First-principles data

[PBE] marcasite FeTe2 (Pnnm, no. 58), (010) face, slab thickness = 12.5 Å (remark: doubtful): mean nearest-neighbour distance = 2.509 Å, film thickness (nucleus to nucleus) = 11.31 Å, shortest interatomic distance d_min = 2.426 Å
[HSE06@PBE] In2Si2O7 (C2/m, no. 12), (110) face, slab thickness = 10.4 Å: calculated bandgap energy = 4.16 eV
[PW91] Li2TaNbO6 (R3), neutral Nb vacancy, 40-atom cell, from the pure elements (remark: doubtful: it includes the strain energy of another functional's geometry): formation enthalpy = 17.77 eV
[PBE] ordered Ge0.5Si0.5O2 (Cmmm, no. 65), (100) face, slab thickness = 9.2 Å: ionization potential (IP) = 7.76 eV
[PET-OMAD-S (machine-learned potential)] GaIn2N3 (Cmc21, no. 36), (100) face, slab thickness = 5.2 Å: surface energy = 1.59 J/m^2
[PBE] WCu5 (P6322), (10-10) surface, 11.7 Å film: mean nearest-neighbour distance = 2.533 Å, film thickness (nucleus to nucleus) = 10.42 Å, shortest interatomic distance d_min = 2.481 Å
[r2SCAN] ordered Mg0.5Zn0.5GeO3 (R3, no. 146): atomic volume = 9.8 Å³/atom
[vdW-DF-C09] SnSiS2Te2, sheet: electronic DOS in a window of about ±0.4 eV centered on the Fermi energy = 0.337 states/eV per atom